formula, system, method, result
third transition state in the aqueous cleavage of the B-O bond of B(OH)2-OSi(OH)3 (a cluster model of borosilicate glass) by HF, "4 further explicit waters, etchant at 1 mol/L, associative path; at this point: B-O breaks", B3LYP-D4/C-PCM, B–O distance to the leaving group 1.916 Å; magnitude of the unstable-mode frequency 186 cm^-1
intermediate in the aqueous cleavage of the B-O bond of B(OH)2-OSi(OH)3 (a cluster model of borosilicate glass) by OH⁻, "no further explicit waters, etchant at 1 mol/L, associative path; at this point: adduct", B3LYP-D4/C-PCM, B–O distance to the leaving group 1.499 Å
first transition state in the aqueous cleavage of the B-O bond of B(OH)F-OSi(OH)3 (a cluster model of borosilicate glass) by HF with H3PO4, "3 further explicit waters, etchant at 1 mol/L, its parts already together, associative path; at this point: B-F forms and H transfer", B3LYP-D4/C-PCM, "B–O distance to the leaving group 1.359 Å; magnitude of the unstable-mode frequency 243 cm^-1; internuclear distance of the nascent B–F bond 2.086 Å; ∠(forming bond, bond to LG) 99 degrees"
first intermediate in the aqueous cleavage of the B-O bond of B(OH)2-OSi(OH)3 (a cluster model of borosilicate glass) by HF, "1 further explicit water, etchant at 1 mol/L, associative path; at this point: adduct", B3LYP-D4/C-PCM, B–O distance to the leaving group 1.462 Å; d(B–F) of the new bond 1.539 Å; angle between the newly bound group and the leaving group at the reaction center 104 degrees
transition state of the gas-phase ligand exchange Cu(hfac)(cod) + BH3 → CuH(cod) + BH2OC(CF3)(CHC(CF3)(O)), "singlet path, step 2 of 2; cod: 1,5-cyclooctadiene, hfac: hexafluoroacetylacetonate", ωB97X-D3(BJ), B–O distance (bond formed in the reaction) 1.38 Å; MBO of the B–O bond that forms in the reaction 1.16
intermediate in the aqueous cleavage of the B-O bond of B(OH)2-OSi(OH)3 (a cluster model of borosilicate glass) by H3PO4, "no further explicit waters, etchant at 1 mol/L, associative path; at this point: adduct", B3LYP-D4/C-PCM, B–O distance to the leaving group 1.655 Å